Calculations on a slab model of the (10-11) surface of Ta6Mo (slab thickness ca. 8 Å, Miller indices {653} referred to the underlying cubic lattice) with DFT-PBEsol yield a work function of 4.01 eV.
Calculations on a ZrGa2Al3(001) slab [C2/c] (11.7 Å thick) with DFT (LDA) yield a work function of 4.08 eV.
With MS-B86bl, we obtain for a Ta8Ru(100) slab [I4/mmm] (9.7 Å thick) a work function of 3.79 eV.
Calculations on an AuGa(11-20) slab [P63/mmc] (5.8 Å thick) with r2SCAN+SOC yield a work function of 4.41 eV.